DFT results

Within DD-RSH-CAM, Si on Ti's site in rhombohedral BaTiO3 (space group R3m) (remark: this charge state isn't settled) is found to have a shortest Si–O bond length, q = +2 of 1.65 Å, a Si off-site displacement, q = +2 of 0.41 Å, a shortest Si–O bond length, q = 0 of 1.62 Å and a Si off-site displacement, q = 0 of 0.76 Å.